First-principles data

Zn₂GaAl₃O₈ in Cm, no. 8
functional: MACE-MPA-0+D3(BJ) (machine-learned potential)
polycrystalline shear modulus in the Voigt-Reuss-Hill approximation: 73.16 GPa
isotropic Young's modulus in the Voigt–Reuss–Hill (VRH) scheme: 194.9 GPa

Zr4HfN5 in R-3m
functional: SevenNet-l3i5 (machine-learned potential)
polycrystalline shear modulus in the Voigt-Reuss-Hill approximation: 122.8 GPa
isotropic Young's modulus in the Voigt–Reuss–Hill (VRH) scheme: 315.7 GPa
single-crystal elastic constant C11: 406.5 GPa
single-crystal elastic constant C12: 159.5 GPa
single-crystal elastic constant C13: 177.7 GPa
single-crystal elastic constant C33: 362.4 GPa

TiTa2NbAl8 in Imm2
functional: PET-OMAD-S (machine-learned potential)
polycrystalline shear modulus in the Voigt-Reuss-Hill approximation: 65.74 GPa
isotropic Young's modulus in the Voigt–Reuss–Hill (VRH) scheme: 168.1 GPa

ZrTaNb₄N₆ in C2/m, no. 12
functional: PET-OMat-S (machine-learned potential)
polycrystalline shear modulus in the Voigt-Reuss-Hill approximation: 101.8 GPa
isotropic Young's modulus in the Voigt–Reuss–Hill (VRH) scheme: 271.8 GPa
Hill-averaged Poisson ratio: 0.336
polycrystalline longitudinal sound velocity: 6.769 km s⁻¹
isotropic aggregate VS: 3.365 km s⁻¹
elastic-constant Debye temperature TD: 502.4 K

In₃NPAs in Imm2, no. 44
functional: PBEsol
polycrystalline shear modulus in the Voigt-Reuss-Hill approximation: 30.42 GPa
isotropic Young's modulus in the Voigt–Reuss–Hill (VRH) scheme: 80.61 GPa
Hill-averaged Poisson ratio: 0.325
calculated Vickers hardness (empirical relation): 4.594 GPa
polycrystalline longitudinal sound velocity: 4.526 km s⁻¹
isotropic aggregate VS: 2.305 km s⁻¹

V7Fe6 in R-3m
functional: PET-OMat-S (machine-learned potential)
polycrystalline shear modulus in the Voigt-Reuss-Hill approximation: 69.70 GPa
isotropic Young's modulus in the Voigt–Reuss–Hill (VRH) scheme: 183.5 GPa
single-crystal elastic constant C11: 302.5 GPa
single-crystal elastic constant C12: 135.6 GPa
single-crystal elastic constant C13: 110.6 GPa
single-crystal elastic constant C33: 212.6 GPa

SrMn₂O₄ in C2/c, no. 15
functional: MACE-MPA-0 (machine-learned potential)
polycrystalline shear modulus in the Voigt-Reuss-Hill approximation: 35.93 GPa
isotropic Young's modulus in the Voigt–Reuss–Hill (VRH) scheme: 94.35 GPa
Hill-averaged Poisson ratio: 0.313
polycrystalline longitudinal sound velocity: 5.339 km s⁻¹
isotropic aggregate VS: 2.786 km s⁻¹
elastic-constant Debye temperature TD: 390.7 K

rutile TiO2 in P42/mnm
functional: MACE-MPA-0 (machine-learned potential)
polycrystalline shear modulus in the Voigt-Reuss-Hill approximation: 103.6 GPa
isotropic Young's modulus in the Voigt–Reuss–Hill (VRH) scheme: 264.8 GPa
single-crystal elastic constant C11: 248.1 GPa
single-crystal elastic constant C12: 166.8 GPa
single-crystal elastic constant C13: 139.0 GPa
single-crystal elastic constant C33: 436.9 GPa
experimental value: shear modulus 111 GPa (rutile), Young's modulus 284.2 GPa (density 4250 kg/m3, read from graph), C11 284.2 GPa (rutile, single crystal, 100 K), C12 176.6 GPa (rutile), C13 149.6 GPa (rutile, single crystal, 298 K, adiabatic), C33 469.9 GPa (rutile, single crystal)

ordered Ta₀.₅Nb₀.₅P in C2, no. 5
functional: PET-MAD-S 1.6+D3(BJ) (machine-learned potential)
polycrystalline shear modulus in the Voigt-Reuss-Hill approximation: 102.6 GPa
isotropic Young's modulus in the Voigt–Reuss–Hill (VRH) scheme: 256.6 GPa
Hill-averaged Poisson ratio: 0.251
polycrystalline longitudinal sound velocity: 5.870 km s⁻¹
isotropic aggregate VS: 3.385 km s⁻¹
elastic-constant Debye temperature TD: 448.1 K

ordered Cd₀.₅Zn₀.₅Te in P3m1, no. 156
functional: PBEsol
polycrystalline shear modulus in the Voigt-Reuss-Hill approximation: 17.20 GPa
isotropic Young's modulus in the Voigt–Reuss–Hill (VRH) scheme: 45.74 GPa
single-crystal elastic constant C11: 67.33 GPa
single-crystal elastic constant C12: 33.92 GPa
single-crystal elastic constant C13: 28.51 GPa

MnMoGa₂ in P2₁/m, no. 11
functional: MACE-MPA-0 (machine-learned potential)
polycrystalline shear modulus in the Voigt-Reuss-Hill approximation: 45.57 GPa
isotropic Young's modulus in the Voigt–Reuss–Hill (VRH) scheme: 120.7 GPa

CrMnBi₂ in Pnnm, no. 58
functional: SevenNet-l3i5 (machine-learned potential)
polycrystalline shear modulus in the Voigt-Reuss-Hill approximation: 21.34 GPa
isotropic Young's modulus in the Voigt–Reuss–Hill (VRH) scheme: 55.70 GPa
Hill-averaged Poisson ratio: 0.305
polycrystalline longitudinal sound velocity: 2.834 km s⁻¹
isotropic aggregate VS: 1.501 km s⁻¹
elastic-constant Debye temperature TD: 175.6 K

In₂AlGaSe₆ in Cm, no. 8
functional: MACE-MPA-0+D3(BJ) (machine-learned potential)
polycrystalline shear modulus in the Voigt-Reuss-Hill approximation: 19.23 GPa
isotropic Young's modulus in the Voigt–Reuss–Hill (VRH) scheme: 51.28 GPa
Hill-averaged Poisson ratio: 0.333
polycrystalline longitudinal sound velocity: 3.745 km s⁻¹
isotropic aggregate VS: 1.874 km s⁻¹
elastic-constant Debye temperature TD: 216.2 K

AgNiCu₂Al₄ in Pmmm, no. 47
functional: PET-OMat-S (machine-learned potential)
polycrystalline shear modulus in the Voigt-Reuss-Hill approximation: 33.36 GPa
isotropic Young's modulus in the Voigt–Reuss–Hill (VRH) scheme: 91.48 GPa

2H-gallium phosphide
functional: RPBE
polycrystalline shear modulus in the Voigt-Reuss-Hill approximation: 47.57 GPa
isotropic Young's modulus in the Voigt–Reuss–Hill (VRH) scheme: 116.8 GPa
single-crystal elastic constant C11: 142.6 GPa
single-crystal elastic constant C12: 44.78 GPa
single-crystal elastic constant C13: 27.07 GPa
experimental value: GaP (F-43m): shear modulus 56.5 GPa, Young's modulus 140 GPa

HfZrO4 in I-4m2
functional: PBEsol
polycrystalline shear modulus in the Voigt-Reuss-Hill approximation: 43.69 GPa
isotropic Young's modulus in the Voigt–Reuss–Hill (VRH) scheme: 121.8 GPa
single-crystal elastic constant C11: 356.1 GPa
single-crystal elastic constant C12: 107.6 GPa
single-crystal elastic constant C13: 145.9 GPa

Ti₂PdNiSi₄ in Pm, no. 6
functional: PET-OMat-S (machine-learned potential)
polycrystalline shear modulus in the Voigt-Reuss-Hill approximation: 46.50 GPa
isotropic Young's modulus in the Voigt–Reuss–Hill (VRH) scheme: 125.8 GPa
Hill-averaged Poisson ratio: 0.353
polycrystalline longitudinal sound velocity: 6.146 km s⁻¹
isotropic aggregate VS: 2.928 km s⁻¹
elastic-constant Debye temperature TD: 404.2 K

SC16 gallium arsenide
functional: r2SCAN+rVV10
polycrystalline shear modulus in the Voigt-Reuss-Hill approximation: 52.54 GPa
isotropic Young's modulus in the Voigt–Reuss–Hill (VRH) scheme: 127.6 GPa
single-crystal elastic constant C11: 142.4 GPa
single-crystal elastic constant C12: 40.56 GPa
single-crystal elastic constant C44: 53.64 GPa
Hill-averaged Poisson ratio: 0.215
experimental value: GaAs (F-43m): shear modulus 47 GPa (polycrystal, 298 K), Young's modulus 117 GPa, Poisson's ratio 0.24

HgZn₃Se₂Te₂ in P3m1, no. 156
functional: PET-OMAD-S (machine-learned potential)
polycrystalline shear modulus in the Voigt-Reuss-Hill approximation: 15.52 GPa
isotropic Young's modulus in the Voigt–Reuss–Hill (VRH) scheme: 42.22 GPa
single-crystal elastic constant C11: 70.47 GPa
single-crystal elastic constant C12: 39.85 GPa
single-crystal elastic constant C13: 34.22 GPa
single-crystal elastic constant C33: 99.39 GPa

B₂PN in P4̄m2, no. 115
functional: PBEsol
polycrystalline shear modulus in the Voigt-Reuss-Hill approximation: 214.9 GPa
isotropic Young's modulus in the Voigt–Reuss–Hill (VRH) scheme: 492.6 GPa
single-crystal elastic constant C11: 515.4 GPa
single-crystal elastic constant C12: 40.38 GPa
single-crystal elastic constant C13: 118.7 GPa

Ag2TaNbO6 in Fm-3m
functional: SevenNet-l3i5 (machine-learned potential)
polycrystalline shear modulus in the Voigt-Reuss-Hill approximation: 78.09 GPa
isotropic Young's modulus in the Voigt–Reuss–Hill (VRH) scheme: 207.4 GPa
single-crystal elastic constant C11: 385.5 GPa
single-crystal elastic constant C12: 108.7 GPa
single-crystal elastic constant C44: 52.19 GPa

In₄NPAs₂ in P1, no. 1
functional: PET-OMat-S (machine-learned potential)
polycrystalline shear modulus in the Voigt-Reuss-Hill approximation: 28.03 GPa
isotropic Young's modulus in the Voigt–Reuss–Hill (VRH) scheme: 72.61 GPa
highest Γ-point phonon frequency of the simulation cell: 453.3 cm⁻¹
energy difference ΔE with respect to the Pm arrangement having 62% dissimilar-atom pairs: 5.513 meV/atom

Ga₆N₅P in P3m1, no. 156
functional: GFN1-xTB (tight binding)
polycrystalline shear modulus in the Voigt-Reuss-Hill approximation: 41.91 GPa
isotropic Young's modulus in the Voigt–Reuss–Hill (VRH) scheme: 108.0 GPa
single-crystal elastic constant C11: 143.7 GPa
single-crystal elastic constant C12: 55.53 GPa
single-crystal elastic constant C13: 48.23 GPa
single-crystal elastic constant C33: 176.4 GPa

ordered Sc₀.₇₅Al₀.₂₅N in P4/mmm, no. 123
functional: r2SCAN
polycrystalline shear modulus in the Voigt-Reuss-Hill approximation: 171.3 GPa
isotropic Young's modulus in the Voigt–Reuss–Hill (VRH) scheme: 407.2 GPa
single-crystal elastic constant C11: 453.7 GPa
single-crystal elastic constant C12: 65.29 GPa
single-crystal elastic constant C13: 127.0 GPa